Computed values

r2SCAN+rVV10 gives a-Ta–La–Nb–Hf–O (16.8 at.% Ta, 5.5 at.% La, 4.9 at.% Nb, 3.4 at.% Hf and 69.4 at.% O) (remark: a learned potential made the glass) a mass density (ρ) of 7.17 g/cm3.

DFT-r2SCAN gives FeBP amorphous alloy (atomic ratio Fe:B:P = 78:10:12) (remark: a learned potential made the glass) a mass density (ρ) of 7.162 g/cm3, a mean coordination number of 12.205, an average bond distance of 2.516 Å and a formation energy of -0.058 eV/atom.

r2SCAN+rVV10 predicts that a-GeAsSbTe (atomic ratio Ge:As:Sb:Te = 29:22:19:30) (remark: a learned potential made the glass) has a mass density (ρ) of 5.54 g/cm3.

r2SCAN+rVV10 gives a-Ti–Ta–O (28 at.% Ti, 4.6 at.% Ta and 67.4 at.% O) (remark: a learned potential made the glass) a mass density (ρ) of 4.623 g/cm3, an E of 124.727 GPa, a ⟨CN_cation⟩ of 5.653, an average bond distance of 1.942 Å and a formation energy of -3.246 eV/atom.

r2SCAN+rVV10 predicts that a-Hf–Ta–Al–O (25.2 at.% Hf, 5.6 at.% Ta, 2 at.% Al and 67.3 at.% O) (remark: a learned potential made the glass) has a mass density (ρ) of 8.98 g/cm3.

r2SCAN+rVV10 predicts that a-Si–Al–B–O–N (25.9 at.% Si, 8.5 at.% Al, 6.1 at.% B, 31.6 at.% O and 28 at.% N) (remark: a learned potential made the glass) has a mass density (ρ) of 2.650 g/cm3, an E of 137.869 GPa, a ⟨CN_cation⟩ of 3.865, an average bond distance of 1.694 Å and a formation energy of -1.967 eV/atom.

r2SCAN+rVV10 gives a-Ta–Hf–O (15.7 at.% Ta, 15.1 at.% Hf and 69.3 at.% O) (remark: a learned potential made the glass) a mass density (ρ) of 8.535 g/cm3, an E of 115.738 GPa, a ⟨CN_cation⟩ of 6.106, an average bond distance of 2.043 Å and a formation energy of -3.340 eV/atom.

r2SCAN+rVV10 gives a-In–Sn–Ga–O (30.8 at.% In, 5.1 at.% Sn, 3.1 at.% Ga and 61 at.% O) (remark: a learned potential made the glass) a mass density (ρ) of 6.77 g/cm3.